Computed values

Within a collision-limit estimate on PBE0-D3(BJ), the gas-phase reaction GeMe(NMe2)3 → GeMe(NMe2)2 + NMe2 (remark: not checked against measurements) is found to have a log10(k∞,max/s⁻¹) at 200 °C of -11.5, a log10(k∞,max/s⁻¹) at 300 °C of -5.9 and a log10(k∞,max/s⁻¹) at 400 °C of -2.0.
Within HSE06 on r2SCAN geometries, 3C-SiC:Sb (F-43m, [Sb] = 3.0×10²¹ cm⁻³, 6.25% of Si sites) (periodic charge-neutral doping, pristine r2SCAN lattice constants, SOC not included) (remark: this method missed its lab check) is found to have a computed electron-induced band gap change in the pristine host (jellium model, equal carrier density) of -0.108 eV, an optical effective mass for the same electron doping modelled by a uniform neutralising background instead of dopants of 0.392 m0 and an unscreened plasma energy Ep of the undoped host with an equal conduction-electron density on a uniform positive background of 3.26 eV.
the PH3⁺ + Ru(CO) + 2e⁻ fragmentation channel of gas-phase Ru(CO)(PH3) under electron impact was studied in B2GP-PLYP-D3(BJ)//ωB97X-D3(BJ) (remark: not checked against measurements; a ground state's spin is unsure), where its 0 K thermochemical limit for the reaction equals 11.06 eV.
Within rev-vdW-DF2, CHCHN adsorbed on the (111) facet of NiSi2 with Si as the terminating layer is found to have a net Bader charge of the adsorbate of -1.78 e, an adsorption-induced work function shift Δφ for a surface area of 1.15 nm² per adsorbate of -0.13 eV and a harmonic ν_max of the adsorbate of 3077 cm-1.
Within transition-state theory on rev-vdW-DF2//r2SCAN+rVV10, the reaction Hf(NEtMe)4 → C12H31HfN4* + H* (by C-H scission; Hf(NEtMe)4 = tetrakis(ethylmethylamido)hafnium) at a full inhibitor layer of butanal (bound by butanal → C4H7O* + ½ H2; 3.8 per nm²), less one molecule per cell, on pristine Ru(0001) (supercell area 1.57 nm², p_gas = 10 Pa) (remark: not checked against measurements; the inhibitors move aside, over an unknown barrier; with estimated vibrations) is found to have an Arrhenius activation energy of the reaction from the adsorbed state at 250 °C of 0.72 eV, a decadic logarithm of the rate coefficient in s⁻¹ for reaction out of the adsorbed state at 250 °C of 2.8, a lg(k_rev/s⁻¹), T = 250 °C of 4.5 and a lg of the reactive collision probability at the surface at 250 °C of -9.4.
Within ωB97M-V//ωB97X-D3(BJ), the gas-phase dissociative ionization e⁻ + HfF3(NMe2) → HfF3⁺ + NMe2 + 2 e⁻ (remark: not checked against measurements) is found to have a 0 K thermochemical limit for the reaction of 12.12 eV.
Interstitial Ni at the core of the pure screw threading dislocation with b = [0001] in GaN (gallium nitride) (space group #186) (screw dislocation, b = [0001], line parallel to b, lowest-energy core configuration found, 1 defect per 10.4 Å of dislocation length) was studied in DFT-r2SCAN, where its dNN(Ni), bulk, q = +1 equals 1.84 Å, its Löwdin charge of Ni in the bulk, charge state +1 equals 0.88 e and its Hirshfeld magnetic moment of Ni in the bulk in charge state +1 equals 0.73 Bohr magnetons.
(Zn, Ti)-codoped w-AlN with Zn on 12.5% and Ti on 12.5% of cation sites (zero stress, one Al36Zn6Ti6N48 special quasirandom structure (SQS), single-domain) was studied in DFT (LDA) (remark: not checked against measurements), where its elastic stiffness coefficient c11 (Voigt notation) equals 349 GPa, its elastic stiffness coefficient c12 (Voigt notation) equals 151 GPa, its elastic stiffness coefficient c13 (Voigt notation) equals 127 GPa, its elastic stiffness coefficient c33 (Voigt notation) equals 290 GPa and its elastic stiffness coefficient c44 (Voigt notation) equals 97 GPa.
Within DFT-HSE06, a vacancy of O in HfZrO4 (space group Pc) (polar orthorhombic phase, Hf and Zr in alternate (001) planes, charge +1, spin 1/2, on the O site with 1 Hf and 2 Zr at a mean 2.11 Å, about C1 symmetry, nucleus: Zr with 6 O at 2.10 to 2.22 Å, with the most spin) (remark: the isotropic part is numerically unsure by about 3 MHz; the isotropic part lacks core polarization) is found to have an a_iso(⁹¹Zr) of -122 MHz.
Within DFT-PBEsol, an individual tungsten atom on otherwise adsorbate-free silicon (100) with rows of buckled dimers forming a p(2×2) structure (remark: the same calculation in r2SCAN+rVV10 missed its lab check on barriers; it lies within the top layers, so is no ordinary adatom; assumes that the spin changes freely along the path) is found to have an adatom migration barrier for hopping in the most favorable direction of 2.573 eV.
the NH3-induced splitting of the Si–N bond in a water-solvated silicon nitride cluster (Si(NHSiH3)2(OH)-NHSiH3) (microsolvated by 3 extra waters, 1 mol/L etchant, associative route, not the most favorable path found) was studied in ωB97M-V/C-PCM//B3LYP-D4 (remark: this method missed its lab check; ωB97M-V's Si-N barriers are far below those from measured etch rates), where its effective activation Gibbs energy at 25 °C (maximum rise above the lowest preceding minimum, reactants included) equals 109.7 kJ mol⁻¹.
Within r2SCAN+rVV10, the Mo/o-Hf0.5Zr0.5O2/Mo stack in short circuit ((001)-oriented Pca2_1 film, (110)-oriented metal) (8 cation planes thick, ordered alloy, bcc Mo strained to fit the film, abrupt single-domain model, polarization counted from cubic fluorite, with 1/2 F added for each outermost cation at its top interface, polarized away from the top interface, at the interface that the polarization points toward) (remark: not checked against measurements) is found to have a number of contacts per unit area between film O and electrode Mo atoms of 11.4 per nm², a shortest contact distance between film O and electrode Mo atoms of 2.13 Å, an interatomic distance averaged over O(film)···Mo(electrode) contacts of 2.18 Å, a number of contacts per unit area between film Hf and electrode Mo atoms of 13.9 per nm², a shortest contact distance between film Hf and electrode Mo atoms of 2.79 Å and an interatomic distance averaged over Hf(film)···Mo(electrode) contacts of 3.26 Å.
B at an interstitial site (B_{i}) in 4H-silicon carbide was studied in r2SCAN with HSE06 band edges (remark: a lower state may be missing; such peaks were too low in GaN), where its PL peak position for radiative electron capture by the +2 charge state equals 1.09 eV.
Within DFT-PBEsol, Au3Zn (R2) (r²SCAN geometry, cell setting with c < b < a) is found to have a ballistic conductance per unit area across the (111) plane of 0.396 ×10¹⁵ S/m².
N incorporated on the O sublattice (N_{O}) in rutile tin dioxide (space group #136) (charge +3, spin 1, about C1 symmetry, nucleus: Sn with 4 O at 1.92 to 2.07 Å and 1 N at 2.22 Å, 2.22 Å from the atom with the most spin) was studied in DFT-HSE06 (remark: this charge is never the stable one; the isotropic part lacks core polarization), where its tin-119 hyperfine tensor eigenvalue with the smallest absolute value equals -44.8 MHz, its ¹¹⁹Sn hyperfine A-tensor eigenvalue with the second-largest absolute value equals -49.3 MHz and its principal ¹¹⁹Sn hyperfine coupling constant of largest magnitude equals -111 MHz.
CrS⁻ formation by electron attachment to gas-phase CrS2 with loss of a neutral sulfur atom was studied in PBE0-D3(BJ)//ωB97X-D3(BJ) (remark: not checked against measurements), where its 0 K thermochemical limit for the reaction equals 1.55 eV.
A Zn atom (bonded to 3 O; to 4 O without the defect; 2.48 Å from the defect) at an O vacancy holding one H (charge +1; as H on metal; the missing O was bonded to 2 In, 1 Ga and 1 Zn; nearest metals Ga at 1.8 Å, In at 2.1 Å, Zn at 2.5 Å, In at 2.5 Å and In at 3.6 Å) in amorphous oxide with a metal composition of In:Ga:Zn = 2:3:1 was studied in LAK on r2SCAN geometries (remark: such values missed their lab check; a learned potential made the glass), where its C_Q(⁶⁷Zn) equals 51.3 MHz.
Al2Y (space group #227) was studied in r2SCAN + SOC (remark: not checked against measurements), where its squared Drude plasma energy equals 13.8 eV².
The reaction Si-C + H2O → Si-OH + H-C of one molecule with one Si-C bond in amorphous silicon oxycarbide with 9% C and no H (modelled as Si42C10O64) (at one 2.05 Å bond picked for a low transition state, with the attacked Si bonded to 2 O and 2 C, and the leaving C to 4 Si at angles of 100°, 101° and 113° to the bond, before the molecule comes) was studied in r2SCAN+rVV10 (remark: the glass is a bond-switching model), where its Bader charge on Si at the site of attack equals 2.95 e and its q_Bader(leaving C) equals -2.66 e.
Within RPBE on r2SCAN+rVV10 geometries, isolated Sn atom on defective free-standing ML 1H-WSe2 (one V_Se, upper Se sublayer) (remark: the same calculation in r2SCAN+rVV10 missed its lab check) is found to have a binding energy at the global-minimum site with respect to the free atom, positive if bound of 2.24 eV, a penetration transition-state energy vs. free atom of 4.05 eV, a relative energy of the deepest site (zero: adatom on pristine sheet) of -1.78 eV and a transition-state energy for passing through the sheet, relative to an adatom on the pristine sheet of 4.51 eV.
Within r2SCAN on PBEsol geometries, amorphous-phase W65P35 (melted and then quenched) (remark: a learned potential made the glass) is found to have an approx. PDOS_W(EF)/ΣPDOS(EF) of 95 % and an approx. PDOS_P(EF)/ΣPDOS(EF) of 5 %.
Within RPBE + transition-state theory with r2SCAN vibrations, the Au adatom on (10-1)-oriented P21/m AuAl with a mixed Al/Au top layer (ideally truncated crystal, lowest-energy surface termination, cell angle beta of 92 degrees) (remark: the same calculation in r2SCAN missed its lab check on pure metals' adatoms; a lower path may exist; may depend on the cell's size; this ideal face wouldn't be stable in equilibrium) is found to have a log10 of the surface-defect hopping diffusivity in cm²/s at 300 °C, transverse to [010] of -5.9.
Within ωB97M-V//ωB97X-D3(BJ), the vapor-phase elimination of atomic F from SnF3I to give SnF2I (remark: not checked against measurements) is found to have a bond cleavage energy at 0 K of 4.51 eV.
[Ge(C4H4O6)(OH)3(H2O)]- (solvent: water) (distorted octahedral, singlet, ligand bound by 1 alcohol O and 1 carboxyl O, protonated at alcohol O and carboxyl O; ligand, in any protonation state: L-tartrate) was studied in ωB97M-V/SMD//B3LYP-D4 with no outer waters, where its IAO partial charge of Ge equals 1.68 e, its intrinsic atomic orbital charge on the L-tartrate ligand equals -1.31 e, its average net charge per OH⁻ ligand from IAO population analysis equals -0.49 e, its intrinsic atomic orbital (IAO) charge of the aqua ligand equals 0.12 e and its most positive H atomic charge (IAO) equals 0.423 e.
Within DFT-PBEsol, a rutile TiO2 supercell of 16 formula units with 1 Ti replaced by Be and another 1 Be added interstitially (most stable configuration found, fully relaxed, C2/m symmetry, ideal rutile axes, a ≤ b) (remark: the same calculation in r2SCAN+rVV10 missed its lab check; the rutile cell is partly reconstructed; the rutile cell can't hold a distortion that may lower it; undoped rutile TiO2 comes out much too soft) is found to have a soft-mode wavenumber along a of 129 cm-1, a soft TO mode frequency for E ∥ b of 66 cm-1, a frequency of the soft mode polarized along c of 72 cm-1, a soft-mode fraction of the ionic dielectric constant along a of 0.15, a soft-mode share of the b-axis lattice permittivity of 0.13 and a c-axis soft-mode contribution normalized to the c-axis ionic dielectric constant of 0.35.
D022 vanadium trialuminide (single-crystalline D0_22 phase, (101) top surface, in-plane current with I ⟂ [010], specularity parameter p = 0 at all surfaces) was studied in r2SCAN + a Boltzmann size-effect model (remark: not checked against measurements; its bulk resistivity comes from a calculation that missed its lab check), where its film resistivity ρ at t = 5 nm, T = 295 K equals 104 micro-ohm cm, its film resistivity ρ at t = 10 nm, T = 295 K equals 72.5 micro-ohm cm and its film resistivity ρ at t = 20 nm, T = 295 K equals 53.5 micro-ohm cm.
Within RPBE//rev-vdW-DF2, the (110) surface plane of RuAl (ruthenium aluminide) (space group #221) (remark: not checked against measurements) is found to have an electron work function of 4.58 eV.
Within optB88-vdW//rev-vdW-DF2, the decomposition of surface-bound C2H4 to 2 surface-bound CH2 fragments on aluminum/nickel-terminated NiAl(110) (remark: not checked against measurements) is found to have a ΔrE for separately adsorbed species of 1.12 eV.
Within DFT-r2SCAN, (Ca, Si)-codoped w-Al0.75Sc0.25N with Ca on 4.17% and Si on 4.17% of cation sites (zero stress, one Al32Sc12Si2Ca2N48 special quasirandom structure (SQS), single-domain) (remark: not checked against measurements) is found to have a piezoelectric constant e33 of 2.11 C/m², a piezoelectric constant e31 of -0.66 C/m², a piezoelectric constant e15 of -0.30 C/m² and an e31,f of -1.72 C/m².
Within LAK on r2SCAN geometries, a Ga atom (bonded to 4 O; 3.65 Å from the defect) at an O vacancy (charge +2; the missing O was bonded to 1 Ga and 2 Zn; nearest metals Zn at 2.1 Å, Ga at 2.5 Å, Zn at 2.5 Å, Ga at 2.6 Å and Ga at 3.7 Å) in amorphous gallium zinc oxide with an atomic Ga:Zn ratio of 1:2 (remark: such values missed their lab check; a learned potential made the glass) is found to have a C_Q(⁷¹Ga) of 13.5 MHz.
ClF3 on fluorinated m-HfO2(-111), surface F density 18.3 × 10¹⁴ cm⁻² (coverage 0.76 × 10¹⁴ cm⁻², molecular state) was studied in RPBE-D3//r2SCAN+rVV10 (remark: not checked against measurements; partly dissociated, with a bond stretched by over 18%; the surface is metastable, as it has a lower form; a bond of the surface opens), where its E_slab+ads − E_slab − E_ads,free equals -0.38 eV.
Within PBEsol on rescaled r2SCAN geometries, a free-standing 0.21 nm thick (110) film of IrAl (space group Pm-3m) (1 atomic layer, 300 K, current along [001]) (remark: not checked against measurements) is found to have a width-normalised ballistic conductance for a chemical potential shift of -0.2 eV of 5.37 G₀/nm, a width-normalised ballistic conductance for a chemical potential shift of -0.1 eV of 5.30 G₀/nm, a width-normalised ballistic conductance for a chemical potential shift of +0.1 eV of 4.75 G₀/nm and a width-normalised ballistic conductance for a chemical potential shift of +0.2 eV of 3.46 G₀/nm.